DFT results

Calculations on tetragonal MgHgZn$_2$Se$_4$ in I$\bar{4}$2m, #121 with r2SCAN+rVV10 and r2SCAN yield a strongest infrared line of 282 cm-1, a strongest infrared line's intensity of 422 km/mol, a total infrared intensity of 1642 km/mol and a highest polar longitudinal frequency of 329 cm-1.
Calculations on triclinic SrLaMnSnO$_6$ in P1, #1 with r2SCAN+U and HSE06 yield a strongest infrared line of 271 cm-1, a strongest infrared line's intensity of 898 km/mol, a total infrared intensity of 8774 km/mol and a highest polar longitudinal frequency of 720 cm-1.
Calculations on CaCr(CO3)2 in P-1 with r2SCAN+U and HSE06 yield a strongest infrared line of 1464 cm-1, a strongest infrared line's intensity of 3148 km/mol, a total infrared intensity of 7984 km/mol and a highest polar longitudinal frequency of 1618 cm-1.
With r2SCAN+U and HSE06, we obtain for Ni4TiGeO8 in F-43m a strongest infrared line of 633 cm-1, a strongest infrared line's intensity of 5629 km/mol, a total infrared intensity of 9795 km/mol and a highest polar longitudinal frequency of 784 cm-1.
With DFT-r2SCAN, we obtain for triclinic AgZn$_3$InS$_5$ in P1, #1 a strongest infrared line of 237 cm-1, a strongest infrared line's intensity of 353 km/mol, a total infrared intensity of 2633 km/mol and a highest polar longitudinal frequency of 352 cm-1.
With r2SCAN+rVV10 and r2SCAN, we obtain for monoclinic Mg$_2$HgSe$_3$ in Cc, #9 a strongest infrared line of 282 cm-1, a strongest infrared line's intensity of 308 km/mol, a total infrared intensity of 1520 km/mol and a highest polar longitudinal frequency of 325 cm-1.
With r2SCAN and PBEsol+U, we obtain for monoclinic Ca$_3$IrO$_6$ in P2$_1$/c, #14 a strongest infrared line of 570 cm-1, a strongest infrared line's intensity of 1684 km/mol, a total infrared intensity of 10372 km/mol and a highest polar longitudinal frequency of 692 cm-1.
Calculations on BaB4O7 in Pmn21 with DFT-r2SCAN yield a strongest infrared line of 748 cm-1, a strongest infrared line's intensity of 1696 km/mol, a total infrared intensity of 12443 km/mol and a highest polar longitudinal frequency of 1346 cm-1.
Calculations on monoclinic MgSn(SO$_4$)$_2$ in C2/m, #12 with DFT-r2SCAN yield a strongest infrared line of 1035 cm-1, a strongest infrared line's intensity of 2594 km/mol, a total infrared intensity of 9045 km/mol and a highest polar longitudinal frequency of 1289 cm-1.
With r2SCAN+U and HSE06, we obtain for spinel CoFe$_2$O$_4$ a strongest infrared line of 319 cm-1, a strongest infrared line's intensity of 3778 km/mol, a total infrared intensity of 5679 km/mol and a highest polar longitudinal frequency of 642 cm-1.
Calculations on hexagonal Ag$_2$Bi$_2$Al$_2$S$_3$Cl$_8$ in P$\bar{6}$2c, #190 with r2SCAN+rVV10 and r2SCAN yield a strongest infrared line of 524 cm-1, a strongest infrared line's intensity of 1322 km/mol, a total infrared intensity of 3932 km/mol and a highest polar longitudinal frequency of 564 cm-1.
With r2SCAN+rVV10 and HSE06, we obtain for triclinic AgV$_2$F$_{12}$ in P$\bar{1}$, #2 a strongest infrared line of 710 cm-1, a strongest infrared line's intensity of 1105 km/mol, a total infrared intensity of 6649 km/mol and a highest polar longitudinal frequency of 825 cm-1.
Calculations on I-Cu$_2$WS$_4$ with r2SCAN+rVV10 and r2SCAN yield a strongest infrared line of 444 cm-1, a strongest infrared line's intensity of 459 km/mol, a total infrared intensity of 549 km/mol and a highest polar longitudinal frequency of 456 cm-1.
Calculations on tetragonal double perovskite Ba$_2$HoTaO$_6$ with DFT-r2SCAN yield a strongest infrared line of 527 cm-1, a strongest infrared line's intensity of 2749 km/mol, a total infrared intensity of 11488 km/mol and a highest polar longitudinal frequency of 690 cm-1.
Calculations on orthorhombic ZrO$_2$ in Pca2$_1$, #29 with DFT-r2SCAN yield a strongest infrared line of 390 cm-1, a strongest infrared line's intensity of 621 km/mol, a total infrared intensity of 3794 km/mol and a highest polar longitudinal frequency of 792 cm-1. When ZrO2 (fluorite, Fm-3m) is measured, the zone-centre LO phonon is 680 cm⁻¹.
Calculations on monoclinic KTh$_2$V$_3$O$_{12}$ in C2/c, #15 with DFT-r2SCAN yield a strongest infrared line of 814 cm-1, a strongest infrared line's intensity of 3938 km/mol, a total infrared intensity of 18129 km/mol and a highest polar longitudinal frequency of 968 cm-1.
With DFT-r2SCAN, we obtain for 2H-YCuO$_2$ a strongest infrared line of 329 cm-1, a strongest infrared line's intensity of 1383 km/mol, a total infrared intensity of 2272 km/mol and a highest polar longitudinal frequency of 726 cm-1.
Calculations on orthorhombic CoPS in Pca2$_1$, #29 with DFT-r2SCAN yield a strongest infrared line of 399 cm-1, a strongest infrared line's intensity of 324 km/mol, a total infrared intensity of 1279 km/mol and a highest polar longitudinal frequency of 497 cm-1.
Calculations on monoclinic AuPS$_2$ in Pm, #6 with r2SCAN+rVV10 and r2SCAN yield a strongest infrared line of 329 cm-1, a strongest infrared line's intensity of 500 km/mol, a total infrared intensity of 1071 km/mol and a highest polar longitudinal frequency of 613 cm-1.
With r2SCAN+rVV10 and r2SCAN, we obtain for monoclinic In(TeO$_3$)F in P2$_1$/c, #14 a strongest infrared line of 485 cm-1, a strongest infrared line's intensity of 726 km/mol, a total infrared intensity of 3756 km/mol and a highest polar longitudinal frequency of 734 cm-1.
With r2SCAN+rVV10 and r2SCAN, we obtain for Ruddlesden-Popper Rb$_3$Cd$_2$Cl$_7$ a strongest infrared line of 264 cm-1, a strongest infrared line's intensity of 482 km/mol, a total infrared intensity of 1526 km/mol and a highest polar longitudinal frequency of 291 cm-1.
With r2SCAN+rVV10 and r2SCAN, we obtain for orthorhombic GaAlSe$_3$ in Cmc2$_1$, #36 a strongest infrared line of 284 cm-1, a strongest infrared line's intensity of 565 km/mol, a total infrared intensity of 1775 km/mol and a highest polar longitudinal frequency of 352 cm-1.
With r2SCAN+rVV10 and r2SCAN, we obtain for monoclinic AuGaTe in P2$_1$/c, #14 a strongest infrared line of 186 cm-1, a strongest infrared line's intensity of 114 km/mol, a total infrared intensity of 536 km/mol and a highest polar longitudinal frequency of 251 cm-1.
Calculations on triclinic CuU$_3$O$_{10}$ in P$\bar{1}$, #2 with r2SCAN and HSE06 yield a strongest infrared line of 558 cm-1, a strongest infrared line's intensity of 2560 km/mol, a total infrared intensity of 15390 km/mol and a highest polar longitudinal frequency of 934 cm-1.